Computed values

* one Bi atom on a free-standing octahedral (1T) PtS₂ monolayer missing one S atom from its upper face, at the site where it settles coming from above, 47 atoms per repeat unit of the sheet: r2SCAN+rVV10 highest occupied eigenvalue aligned to the electrostatic vacuum potential on the atom's side -5.84 eV, LUMO level, with the atom-side vacuum level as zero -5.58 eV